DFT results

Sr₃Be₂O₅ in P2₁/c, monoclinic by DD-r2SCANH with spin-orbit coupling => calculated band gap 7.10 eV
Ta₄B₃C₂ in Cmcm, orthorhombic by GGA-PBE => average volume per atom 10.6 Å³/atom
SrVHO2 in P4/mmm by r²SCAN => calculated direct band gap 0.53 eV
RbIn₂NbSe₆ in P1, triclinic by r2SCAN+rVV10 => formation enthalpy -0.84 eV atom⁻¹
V₂O₃F₄ in P1, triclinic by r2SCAN+U => formation enthalpy -2.57 eV atom⁻¹
Co₃F₈ in P2, monoclinic by r2SCAN+U => calculated direct band gap 0.80 eV
YbCo₆Ge₆ in P6/mmm, hexagonal by the free ion's multiplets => μ_eff (free f ion, 300 K) 4.5 Bohr magnetons
YTi3Se in P4/nmm by optB86b-vdW => formation enthalpy -0.65 eV atom⁻¹
B1 YBi by r2SCAN+rVV10 => formation enthalpy -1.14 eV atom⁻¹ [measured: formation enthalpy = -44 kcal/mol (NaCl type)]
PbSnMo₂S₆ in P1, triclinic by HSE06 => calculated band gap 0.75 eV
BaGeTeO₆ in P312, trigonal by r²SCAN => formation enthalpy -1.96 eV atom⁻¹
YMgCu in P6̄2m, hexagonal by r²SCAN => mass density 4.59 g/cm³, ΔE vs. competing phases 1 meV per atom, E_coh per atom 3.45 eV atom⁻¹, electronic density of states at the Fermi level N(EF) 0.77 per eV per atom
Cs₃CoFe₃O₈ in P1, triclinic, transition: Curie by r2SCAN+U fit to orders, Monte Carlo => Curie temperature from energy mapping 1143 K
NaLiMn₂F₆ in Pc, monoclinic by r²SCAN => average volume per atom 12.0 Å³/atom
FeSn₂F₆ in C2, monoclinic by r2SCAN+U => mass density 4.61 g/cm³, ΔE vs. competing phases 50 meV per atom
Ba₂RuO₃(BO₃) in P6₃mc, hexagonal by r²SCAN => average volume per atom 13.7 Å³/atom
TlCr₂F₇ in Imma, orthorhombic by r2SCAN+U => mass density 5.01 g/cm³, ΔE vs. competing phases 52 meV per atom
Na₂Fe₃Cl₈ in R3̄m, rhombohedral by r²SCAN (remark: the magnetic order is undecided) => magnetic moment per atom 0.00 μB per atom
Ba₄Bi₂O in I4/mmm, tetragonal by GGA-PBE => formation enthalpy -1.46 eV atom⁻¹
LiNb₃Br₄ in P1̄, triclinic by r²SCAN => average volume per atom 23.6 Å³/atom
RhPtGa in Pnma, orthorhombic by r²SCAN => average volume per atom 14.3 Å³/atom
RbGaS₃ in P2₁/c, monoclinic by r2SCAN+rVV10 => average volume per atom 26.9 Å³/atom
LiPt₂Ga in I4/mmm, tetragonal by r²SCAN => average volume per atom 13.6 Å³/atom
InAlSnCl6 in Pna21 by r²SCAN => calculated band gap 3.83 eV
BeB₄ in Pnnm, orthorhombic, non-spin-polarized by GGA-PBE => mass density 2.50 g/cm³, E_coh per atom 5.62 eV atom⁻¹, electronic density of states at the Fermi level N(EF) 0.13 per eV per atom [measured: BeB4 (tetragonal): density = 2.57 g/cm³ (300 K, pycnometric)]
Er₂Ir₅B₂ in R3̄m, rhombohedral by GGA-PBE => mass density 16.18 g/cm³, ΔE vs. competing phases -20 meV per atom, electronic density of states at the Fermi level N(EF) 0.37 per eV per atom
Sr₃Ca₃P₄ in P3m1, trigonal by DD-r2SCANH with spin-orbit coupling => minimum direct energy gap less the fundamental gap with the dielectric-dependent hybrid DD-r²SCANH 0.12 eV
ZnMnS₂ in I4̄2d, tetragonal by r²SCAN => max. atomic moment 4.13 Bohr magnetons, net magnetization 0.00 T, min(E_non-FM) − EFM -114 meV per magnetic atom
KAu in P6₃/mmc, hexagonal by r²SCAN => average volume per atom 36.8 Å³/atom
AgIn2VS4 in Fddd, no spin by r2SCAN+rVV10 => mass density 4.32 g/cm³, E_coh per atom 3.78 eV atom⁻¹
Li₂EuSiO₄ in I4̄2m, tetragonal by r2SCAN+rVV10 => magnetic moment per atom 0.88 μB per atom
tetragonal BiCoO₃ in P4mm, tetragonal by r²SCAN => magnetic moment per atom 0.00 μB per atom